Calculated properties

formula; system; functional; remark; IR intensity per cell from the dynamic dipole normal to the surface [km/mol]
α-cristobalite SiO2(101) surface with 4.9 single silanol groups per nm²; "band of the Si-O stretch of O bonded to Al and Si (mixed with the Al-O stretch of O bonded to Al and Si; one mode per cell) at the reacting site after the step O-SiMe3* + AlMe3 → O-AlMe2* + SiMe4 (earlier: SiMe3(NMe2) binds at O-H and loses NMe2 as HNMe2), 1.6 nm² cell"; rev-vdW-DF2; "not checked against measurements; the product may have lower forms"; 180